Simulation summary

formula	symmetry	system	method	remark	result
zinc-blende GaAs	F-43m	vacancy of As next to a vacancy of Ga, charge +1, spin 1/2, about Cs symmetry, nucleus: As with 3 Ga at 2.41 to 2.44 Å, 3.63 Å from the atom with the most spin, mean of 2 alike	r²SCAN on HSE06 geometries	sensitive to the k-mesh	eQV_zz/h at the ⁷⁵As nucleus -50.1 MHz; net unpaired spin inside the atomic Voronoi polyhedron 0.055 electrons
CH2* on Al/Ni-terminated NiAl(110) precovered with 5.3 CH3/nm²	-	simulation cell of 0.94 nm² in the surface plane	RPBE//rev-vdW-DF2	the same calculation in rev-vdW-DF2 missed its lab check on clean surfaces	reaction energy of formation from gaseous CH4 and gaseous H2 1.79 eV; shift in adsorption energy vs. the clean surface (positive if weaker) -0.17 eV
gas-phase dissociative electron attachment e⁻ + RuMe4 → RuMe3 + CH3⁻	-	-	CCSD(T)//ωB97X-D3(BJ)	not checked against measurements	thermochemical threshold at 0 K 2.63 eV
single gas-phase pair of neutral Ga and Rb atoms	-	lowest-energy electronic solution found, head-on encounter, energy as ECM	scalar-relativistic ωB97M-V	not checked against measurements	closest-approach distance at 1 eV 2.348 Å; closest-approach distance at 3 eV 2.069 Å; closest-approach distance at 10 eV 1.710 Å; closest-approach distance at 30 eV 1.393 Å; closest-approach distance at 100 eV 1.075 Å; closest-approach distance at 300 eV 0.824 Å
crystalline InP (F-43m) containing 6.25 Se_P impurities per hundred P sites (1.2×10²¹ cm⁻³)	-	without spin-orbit coupling, r2SCAN+rVV10 cell size and shape kept as before doping, periodically spaced neutral dopants	LAK on r²SCAN geometries	not checked against measurements	band velocity at the Fermi surface normalized to the undoped band's (corrected for the dopant array's band folding) 1.01; Fermi-surface spectral weight of the unfolded band 83 %; Se character of the band at the Fermi surface 5.2 %; contribution of the replaced host atom to the band at the Fermi surface before doping 2.6 %
amorphous indium gallium zinc oxide with an atomic ratio of In:Ga:Zn = 10:1:1	-	O atom (of a hydroxyl; neighbours In at 2.12 Å (which has 6 O), In at 2.12 Å (5 O); H at 0.992 Å; 0.99 Å from the defect) at interstitial H (charge -1; as a hydroxyl; nearest metals In at 2.6 Å, In at 2.6 Å, In at 2.6 Å, In at 2.7 Å and In at 3.4 Å)	r2SCAN	such values missed their lab check; a learned potential made the glass; it may ionize in a larger cell; metals trap two of the electrons, and in HSE06 such forms are almost never as stable as charge +1	¹⁷O quadrupolar coupling constant C_Q 6.84 MHz; electric field gradient asymmetry parameter 0.48
amorphous Al2O3 layer between (001)-oriented TiN electrodes with an additional 5.2 oxygen atoms per square nanometre	-	interstitial O (3.2 Å into the electrode from the electrode's outer plane; nearest its centre are O at 0.0 Å, Ti at 1.9 Å and Ti at 1.9 Å) in a stack	PBEsol on r²SCAN geometries	atoms' shifts narrowly missed their lab check; one small model of the interface; the stack has a lower, rebuilt form	defect-induced N 1s core-level binding energy shift (initial-state approximation, mean of 2 atoms at 3.4 Å from the defect centre) 0.00 eV; defect-induced N 1s core-level binding energy shift (initial-state approximation, mean of 4 atoms at 3.5 Å from the defect centre) 0.02 eV; defect-induced Ti 2p core-level binding energy shift (initial-state approximation, mean of 2 atoms at 3.5 Å from the defect centre) 0.07 eV
decomposition of adsorbed HCHO to adsorbed CH2 and adsorbed O on the silicon-terminated (10-11) face of hexagonal MoSi2	-	-	rev-vdW-DF2	this method missed its lab check	Ea from the adsorbed reactant 0.98 eV; transition-state energy relative to the gas-phase reactant -0.93 eV
monoclinic gallium sesquioxide	-	gallium-site potassium, 4i site, CN = 6 (O), d_avg = 2.00 Å, optimal growth limit for incorporation, with μ_K − μ_K(elemental) = -2.65 eV and μ_Ga − μ_Ga(elemental) = -3.57 eV	r²SCAN with HSE06 band edges	a lower state may be missing; not converged with the cell's size; not checked against measurements	E_f(q = -2, EF = E_VBM) 9.49 eV; midgap formation energy 5.30 eV
single gas-phase pair of neutral Si and Te atoms	-	lowest electronic state obtained, classical binary collision, repulsive part of the potential only, energy in the centre-of-mass frame	scalar-relativistic Hartree-Fock	not checked against measurements	MTCS at 100 eV 4.24 Å²; MTCS at 300 eV 2.47 Å²; MTCS at 1000 eV 1.27 Å²; MTCS at 3000 eV 0.600 Å²
bare Co(0001) slab	-	tricarbonyl(trimethylenemethane)ruthenium adsorbed on a full inhibitor layer of acetylacetone (enol) (bound by Hacac → C5H7O2* + ½ H2; 2.7 per nm²), less one molecule per cell,, A = 1.47 nm², P = 10 Pa	transition-state theory on rev-vdW-DF2//r²SCAN+rVV10	not checked against measurements; the inhibitors move aside, over an unknown barrier; with estimated vibrations	log10 of the equilibrium fractional coverage of the molecular (non-dissociated) precursor state at 250 °C, ignoring its reactions 0.0
the aqueous cleavage of the Si-N bond of Si(NH2)2(OH)-NHSiH3 (a cluster model of silicon nitride) by OH⁻	-	1 further explicit water, etchant at 1 mol/L, associative path	PBE0-D3(BJ)/SMD//B3LYP-D4	this method missed its lab check; the change with temperature is unreliable; with so few waters the separated reactants lie too high, so the etchant seems too reactive; ωB97M-V's Si-N barriers are far below those from measured etch rates	log10 of the Eyring rate constant per bond (s⁻¹) at 80 °C and 1 M etchant 4.5
product complex of the gas-phase reaction Al(CH3CH(CH3)O)(CH3)2 + SiH(OSiH3)3 → AlH(CH3CH(CH3)O)(CH3) + Si(CH3)(OSiH3)3	-	singlet; second reactant: a molecular model of a hydride; surface modeled: silica	ωB97X-D3(BJ)	-	d(Al–C) for the bond broken by the reaction 4.28 Å; Al–C Mayer BO (bond cleaved in the reaction) 0.00; d(Si–H) for the bond broken by the reaction 3.77 Å; Si–H Mayer BO (bond cleaved in the reaction) 0.00; Al–H separation for the bond created by the reaction 1.59 Å; Mayer bond index of the Al-H bond that the reaction creates 0.95
gaseous ZnI	-	name: zinc monoiodide	ωB97M-V//ωB97X-D3(BJ)	-	contribution of zinc 4s atomic orbitals to the molecular orbital holding the excess electron in the relaxed anion 50 %; contribution of iodine 5p atomic orbitals to the molecular orbital holding the excess electron in the relaxed anion 44 %; weight of the relaxed anion's excess-electron orbital outside the span of the occupied free-atom shells 5 %; √⟨r²⟩ of the excess-electron orbital at the anion's equilibrium structure 2.5 Å
substitutional Al on an In site with added H near the amorphous Al2O3/amorphous In3GaZn2O8 interface	-	distance from interface 1 into the amorphous Al2O3: 0.1 Å	HSE06	one site in one model; its depth differs with its charge; not checked against measurements	dissociation energy for release of a free H atom, defect charge q = +2 in both initial and final states 4.01 eV; binding energy of H relative to a free H atom (positive if bound), Fermi level at the VBM of amorphous In3GaZn2O8 5.10 eV
CHNHC adsorbed on Ni(111)	-	-	optB88-vdW//rev-vdW-DF2	the same calculation in rev-vdW-DF2 missed its lab check	formation energy (gas-phase references: CH4, NH3, H2) 3.48 eV
4H-carborundum	-	tungsten interstitial, total spin moment of 1 μB in the +3 charge state and 0 μB in the +2 charge state	r2SCAN	such energies were too low in their lab check	vertical transition energy for radiative electron capture, initial charge state +3 1.99 eV; vertical absorption energy for exciting a valence band electron to the defect at charge +3 0.62 eV
an isolated pair of neutral F and Bi atoms	-	lowest electronic state found, spin-unrestricted	scalar-relativistic CCSD(T)	unlike r2SCAN's	net number of unpaired spins at a separation of 0.35 Å 2
the sublimation Ga3(NMe2)3H6(s) → Ga3(NMe2)3H6(g)	-	molecular crystal, space group P21/c, 4 formula units per primitive cell	rev-vdW-DF2	this method missed its lab check on differences between like compounds	zero-point energy contribution to the sublimation enthalpy -1.0 kJ/mol
aqueous [Ru(HO2)2(OH)(H2O)3]	-	octahedral, doublet, ligand bound by 2 O, protonated at O ×2; ligand, in any protonation state: peroxide	ωB97M-V/SMD//B3LYP-D4 with no outer waters	-	intrinsic atomic orbital (IAO) charge of the Ru atom 1.28 e; mean IAO partial charge per coordinated HO2 -0.58 e; mean IAO fragment charge per aquo ligand 0.15 e; sum of IAO atomic charges over the OH ligand -0.55 e; IAO charge on the most positive H 0.436 e; Ru spin population 0.84
antipolar orthorhombic Pbca HfO2	-	+3% biaxial strain relative to the polar phase's (111) plane, lowest-energy orientation for this phase	r²SCAN+rVV10	-	V/N_cation 34.12 Å3; mean of the two in-plane normal stresses (positive in tension) 11.9 GPa
hydrogen interstitial (H_i) in amorphous Ga-Zn oxide with Ga:Zn = 5:1	-	174-atom model no. 1	DD-PBE0	a learned potential made the glass; the activation energy is too high, to judge by measurements	minimax barrier for long-range diffusion starting at the lowest-energy site, charge state +1 1.47 eV
gaseous As(OEt)	-	name: ethoxoarsenic	PBE0-D3(BJ)//ωB97X-D3(BJ)	the singlet is spin-contaminated, so the true gap is probably about twice this	E(singlet) − E(triplet) 0.28 eV
amorphous indium gallium zinc oxide with an atomic ratio of In:Ga:Zn = 1:3:2	-	O atom (bonded to 2 Ga and 1 Zn; 3.60 Å from the defect) at interstitial H (charge +1; as a hydroxyl; nearest metals Ga at 2.4 Å, Ga at 2.5 Å, Ga at 2.5 Å, Ga at 2.7 Å and In at 3.2 Å)	LAK on r²SCAN geometries	such values missed their lab check; a learned potential made the glass	¹⁷O quadrupolar coupling constant C_Q 3.92 MHz
gaseous SiF2	-	name: silicon difluoride	B2GP-PLYP-D3(BJ)//ωB97X-D3(BJ)	not checked against measurements	vertical first electron affinity 0.13 eV; negative-ion vertical detachment energy 0.44 eV
MnP-type nickel monosilicide	-	lattice parameters b < a < c	r²SCAN + Boltzmann transport with electron-phonon scattering	this method missed its lab check on Hall coefficients for a constant mean free path	weak-field ordinary Hall coefficient at 295 K with the magnetic field along the a axis 0.252 ×10⁻¹⁰ m³/C; initial slope dρ_H/dB of the ordinary Hall resistivity for B ∥ b at 295 K (negative if electron-like) -3.34 ×10⁻¹⁰ m³/C; ordinary Hall coefficient R0 in the low-field limit (T = 295 K, H ∥ c, negative for electrons) 0.271 ×10⁻¹⁰ m³/C; ordinary RH at 295 K (low-field limit, directional average, negative if electron-like) -0.938 ×10⁻¹⁰ m³/C; lattice-scattering-limited Hall mobility at 295 K based on averages over directions 10 cm²/Vs
W(110) with 3.5×10¹⁴ I/cm² on its terrace	-	etch step *WI3 + *I → WI4(g) (the W is an adatom, and takes I from the terrace), lateral cell area of 1.13 nm²	r²SCAN+rVV10	other bonds change too	zero-point-energy contribution to the activation barrier -0.01 eV
reaction RuO(tmm)* → RuO* + tmm* on Ru(10-11)	-	tmm: trimethylenemethane	optB88-vdW//rev-vdW-DF2	this method puts whole depositions too far uphill	reaction energy relative to isolated adsorbed species, without coadsorbate interactions 0.09 eV
clean (110) face of AlAs	-	reaction Ga (adatom) + Al (top layer) → Ga (top layer) + Al (adatom) (an adatom's exchange into the top layer), 1.36 nm² slab cell	RPBE//r²SCAN+rVV10	not checked against measurements	energy of the products relative to the reactants 0.62 eV
beta-Si3N4	P63/m	C on Si's site next to interstitial H, charge 0, spin 1/2, about Cs symmetry, nucleus: Si with 4 N at 1.72 to 1.80 Å, 2.93 Å from the atom with the most spin, mean of 2 alike	PBEsol on HSE06 geometries	this charge is never the stable one	net unpaired spin inside the atomic Voronoi polyhedron 0.026 electrons
gas-phase reaction Al(Me-amd)(CH3)2 → AlH(CH3)2 + CH3NC(CH3)NCH2	-	Me-amd: N,N'-dimethylacetamidinate	r²SCAN+rVV10//ωB97M-V	the same calculation in ωB97M-V missed its lab check on main-group barriers; the saddle lies below the separated products; a bond opens before this saddle, over an unknown barrier	ΔH‡ at 298 K for one step 189.5 kJ/mol
Cl-transfer step from adsorbed Al(CH3)3Cl to the Cu(111) surface, Al(CH3)3Cl* → Al(CH3)3* + Cl*	-	-	optB88-vdW//rev-vdW-DF2	this method puts whole depositions too far uphill	reaction energy relative to isolated adsorbed species, without coadsorbate interactions -0.11 eV